DFT results

Compound; Space group; Method; Result
BaLaMn2Se5; P4/mmm; r²SCAN+rVV10; "shear modulus 16.8 GPa; Young's modulus 45.7 GPa; Poisson ratio 0.36; density 5.51 g/cm³; hydrostatic bulk modulus 49.7 GPa; universal anisotropy index 2.1"
CaLa5Zn6; Cmmm; r2SCAN; "elastic constant (C44) 32.3 GPa; elastic constant (C55) 33.3 GPa; elastic constant (C66) 16.5 GPa"
η-Ti4Fe2O; -; r2SCAN; "interband ε2 (3 eV) 19; interband ε2 (5 eV) 8.3"
Sn5AsTe4; I4; r²SCAN+rVV10; "interband ε2 (0.5 eV) 5.9; interband ε2 (0.75 eV) 1.6; interband ε2 (1 eV) 5.3; interband ε2 (1.25 eV) 26; interband ε2 (1.5 eV) 65; interband ε2 (2 eV) 46"